First-principles data

tetragonal BGa3N2P2 in P-4m2, No. 115
functional: HSE06
elastic Debye temperature θD: 635.9 K

orthorhombic PdZn3 in Cmcm, No. 63
functional: r2SCAN
average volume per atom: 14.0 Å³/atom

monoclinic Ag4AuCu in C2/m, No. 12
functional: r2SCAN+D3(BJ)+SOC
near-Fermi-level density of states (DOS, window half-width ≈ 0.4 eV): 0.249 states/eV per atom

monoclinic Cl2I4Rb2Zr in C2/m, No. 12, biaxial ε∥ = +1.5%, (001) plane
functional: r2SCAN+D3(BJ)-ATM+SOC
computed E_gap: 2.23 eV

orthorhombic GeO4Zr in Cmmm, No. 65, +1.5% (001) biaxial strain, out-of-plane dimension fixed
functional: r2SCANh
computed direct band gap: 2.786 eV

rhombohedral K3S3Sb in R3m, No. 160
functional: HISS
computed direct band gap: 4.058 eV

monoclinic LiLu2O6Ru in P2_1/c, No. 14, uniaxial strain ∥ [010]: -2.4%
functional: PET-OMat-S (machine-learned potential)
average volume per atom: 11.0 Å³/atom

orthorhombic GaIn5Sb6 in C222, No. 21
functional: PBEsol
elastic Debye temperature θD: 200.5 K